The reaction C5H14NSi* → CH3* + C4H11NSi* at a full inhibitor layer of (dimethylamino)trimethylsilane (bound by SiMe3(NMe2) → SiC5H14N* + H*; 2.7 per nm²) on adsorbate-free (111) surface of CoSi₂ whose outermost trilayer is Si-Co-Si (1.10 nm² cell) was studied in transition-state theory on r2SCAN+rVV10 (remark: this method missed its lab check on layers' densities and losses; the products may lie far above their lowest places; with estimated vibrations), where its log10 of the reverse rate constant in s⁻¹ (250 °C) equals -9.0. The reaction C6H15OSi* + H2O → C6H16OSi + OH* at a full inhibitor layer of butyl(dimethylamino)dimethylsilane (bound by SiMe2(nBu)(NMe2) + H* → SiC6H15* + C2H7N; 2.5 per nm²) on amorphous HfO₂ film surface with an areal OH density of 6.7/nm² (1.19 nm² cell, gas at 10 Pa) was studied in transition-state theory on rev-vdW-DF2//r2SCAN+rVV10 (remark: r2SCAN+rVV10 missed its lab check on layers' densities and losses; crowded by its periodic images; one patch of a glass that a learned potential made; other bonds change too), where its log10 of the reverse rate constant in s⁻¹ (250 °C) equals 12.0.